crystal; symmetry; system; functional; result
ZrNCl; -; 2D sheet, biaxially strained in plane by -2.4%; r²SCAN; EA 4.1 eV
YAl3N4; Pm-3m; -; GGA-PBE; "crystallographic density Dx 4.450 g/cm^3; avg. NN distance rNN 2.192 Å; unit cell dimension a 4.384 Å; mean distance between the aluminum site and the 6 closest atoms 2.192 Å"